Calculated properties

- a-SiO2 with an OH site density of 4.1 sites/nm², HfCl4 adsorbed on a full inhibitor layer of HCOOH (bound by HCOOH + OH* → CHO2* + H2O; 4.1 per nm²), 1.45 nm² supercell, gas pressure 10 Pa: transition-state theory on rev-vdW-DF2//r2SCAN+rVV10 (remark: not checked against measurements; one patch of a glass that a learned potential made; the slab has a lower form; with estimated vibrations) log10 of the equilibrium fractional coverage by the intact molecule, ignoring reactions (250 °C) -4.1